Compound, Space group, Theory, Remark, Result
Mn2Ir3Ge, P63/mmc, r2SCAN, not the ground state, ρ 13.56 g cm⁻³; average nearest-neighbor distance 2.555 Å; lattice parameter a 5.351 Å; c 7.497 Å; Ir-site bond length averaged over the 12 nearest neighbours 2.773 Å
V4FeIr5, P4/mmm, PBEsol, -, ρ 15.24 g cm⁻³; average nearest-neighbor distance 2.637 Å; lattice parameter a 2.700 Å; c 18.25 Å; Fe-site bond length averaged over the 12 nearest neighbours 2.645 Å